{"compound": "Ba₂Sr₂PdAu₃", "space_group": "No. 25", "method": "r²SCAN", "density of electronic states g(E) within roughly 0.4 eV on either side of the Fermi level [states/eV per atom]": 0.549, "enthalpy of mixing ΔH_mix from the Pmm2 end members Sr₄PdAu₃ and Ba₄PdAu₃ [meV/atom]": 7.623}
{"compound": "hexagonal Sb₂Te", "space_group": "No. 164", "system": "Te-site Br (Br_{Te}) (3-fold site), 1 in 12", "method": "r²SCAN", "density of electronic states g(E) within roughly 0.4 eV on either side of the Fermi level [states/eV per atom]": 0.288}
{"compound": "ScTi5N6", "space_group": "C2/m", "method": "GGA-PBEsol", "density of electronic states g(E) within roughly 0.4 eV on either side of the Fermi level [states/eV per atom]": 0.376}
{"compound": "NbZn2Al", "space_group": "P4/mmm", "system": "neutral N interstitial, 32-atom cell", "method": "rev-vdW-DF2", "density of electronic states g(E) within roughly 0.4 eV on either side of the Fermi level [states/eV per atom]": 0.298}
{"compound": "AuIn2", "space_group": "Fm-3m", "method": "r2SCAN+SOC", "density of electronic states g(E) within roughly 0.4 eV on either side of the Fermi level [states/eV per atom]": 0.330}
{"compound": "URe₃O₁₂", "space_group": "No. 229", "method": "HSE", "density of electronic states g(E) within roughly 0.4 eV on either side of the Fermi level [states/eV per atom]": 0.294}
{"compound": "MoAl₅", "space_group": "No. 15", "system": "Al-site Ag (Ag_{Al}) (next to 10 Al and 2 Mo), 1 in 30", "method": "HSE", "density of electronic states g(E) within roughly 0.4 eV on either side of the Fermi level [states/eV per atom]": 0.151}
{"compound": "Si₅CGe₄", "space_group": "No. 1", "method": "rSCAN", "density of electronic states g(E) within roughly 0.4 eV on either side of the Fermi level [states/eV per atom]": 0.044}
{"compound": "Y₆InTe₅", "space_group": "No. 12", "method": "r²SCAN", "density of electronic states g(E) within roughly 0.4 eV on either side of the Fermi level [states/eV per atom]": 0.412}
{"compound": "NbO", "space_group": "Pm-3m", "system": "S substituting for O, 1 in 12", "method": "HSE", "density of electronic states g(E) within roughly 0.4 eV on either side of the Fermi level [states/eV per atom]": 0.269}
{"compound": "TaN", "space_group": "No. 189", "method": "rVV10", "density of electronic states g(E) within roughly 0.4 eV on either side of the Fermi level [states/eV per atom]": 0.101}
{"compound": "CaYSe₂", "space_group": "No. 166", "system": "Se-site Cl (Cl_{Se}), 1 in 14", "method": "HSE", "density of electronic states g(E) within roughly 0.4 eV on either side of the Fermi level [states/eV per atom]": 0.314}